Calculated properties

We ran r²SCAN+rVV10 on SnO₂-doped In₂O₃ glass (18.2 mol% SnO₂) (remark: a learned potential made the glass) and found that its vibrational specific heat (harmonic, T = 100 K) is 0.164 kJ/(kg K), its vibrational specific heat (harmonic, T = 150 K) is 0.237 kJ/(kg K), its vibrational specific heat (harmonic, T = 200 K) is 0.292 kJ/(kg K), its vibrational specific heat (harmonic, T = 250 K) is 0.332 kJ/(kg K), its vibrational specific heat (harmonic, T = 300 K) is 0.360 kJ/(kg K) and its vibrational specific heat (harmonic, T = 400 K) is 0.395 kJ/(kg K).
We ran r²SCAN+rVV10 on SiO₂-Al₂O₃-MgO glass (molar ratio 59:20.5:20.5) (remark: a learned potential made the glass) and found that its density ρ is 2.67 g cm⁻³.
When H₂₇Si₇₃ glass (density 1.958 g/cm³) is calculated with r²SCAN+rVV10 (remark: a learned potential made the glass; this method failed its lab check; its conductivities tend to be low), the κ_AF at 300 K is 0.513 W/m·K and the thermal diffusivity κ/(ρc) at 300 K is 0.318 mm²/s.
We ran r²SCAN+rVV10 on Ge₄₀Te₃₇Se₂₃ glass (remark: a learned potential made the glass; this method failed its lab check; its conductivities tend to be low) and found that its κ_AF at 300 K is 0.151 W/m·K and its thermal diffusivity κ/(ρc) at 300 K is 0.117 mm²/s.
When C₀.₅H₀.₅ glass (density 1.738 g/cm³) is calculated with r²SCAN+rVV10 (remark: a learned potential made the glass; this method failed its lab check; its conductivities tend to be low), the κ_AF at 300 K is 0.878 W/m·K and the thermal diffusivity κ/(ρc) at 300 K is 0.463 mm²/s.
We ran r²SCAN+rVV10 on Ta₂O₅-HfO₂ glass (molar ratio 88.7:11.3) (remark: a learned potential made the glass) and found that its vibrational specific heat (harmonic, T = 100 K) is 0.125 kJ/(kg K), its vibrational specific heat (harmonic, T = 150 K) is 0.183 kJ/(kg K), its vibrational specific heat (harmonic, T = 200 K) is 0.228 kJ/(kg K), its vibrational specific heat (harmonic, T = 250 K) is 0.263 kJ/(kg K), its vibrational specific heat (harmonic, T = 300 K) is 0.289 kJ/(kg K) and its vibrational specific heat (harmonic, T = 400 K) is 0.324 kJ/(kg K).
We ran DFT-r2SCAN on amorphous Si63Y37 oxynitride with 32% N (remark: a learned potential made the glass) and found that its static relative permittivity ε_r is 10.768.
We ran DFT-r2SCAN on glassy Fe₉₁Ta₉ (remark: a learned potential made the glass; some cells are partly ordered) and found that its density ρ is 8.86 g cm⁻³.
We ran r²SCAN+rVV10 on Si₀.₉₄B₀.₀₆O₁.₀₉N₀.₅₉ glass (remark: a learned potential made the glass; the cells have voids) and found that its vibrational specific heat (harmonic, T = 100 K) is 0.220 kJ/(kg K), its vibrational specific heat (harmonic, T = 150 K) is 0.372 kJ/(kg K), its vibrational specific heat (harmonic, T = 200 K) is 0.507 kJ/(kg K), its vibrational specific heat (harmonic, T = 250 K) is 0.623 kJ/(kg K), its vibrational specific heat (harmonic, T = 300 K) is 0.722 kJ/(kg K) and its vibrational specific heat (harmonic, T = 400 K) is 0.873 kJ/(kg K).
When ZrO₂-SiO₂-Y₂O₃ glass (molar ratio 64.2:30.5:5.3) is calculated with r²SCAN+rVV10 (remark: a learned potential made the glass), the density ρ is 4.50 g cm⁻³.
When amorphous Ge20Sb15Te37Se28 is calculated with r²SCAN+rVV10 (remark: a learned potential made the glass), the density ρ is 5.18 g cm⁻³.
When SnO₂-GeO₂-In₂O₃-ZnO glass (molar ratio 65.6:16.9:5.8:11.6) is calculated with r²SCAN+rVV10 (remark: a learned potential made the glass), the density ρ is 6.175 g cm⁻³, the Young's modulus (Y) is 114.544 GPa, the mean cation coordination number is 5.488, the mean bond length ⟨d⟩ is 2.035 Å and the energy of formation from the elements is -1.734 eV per atom.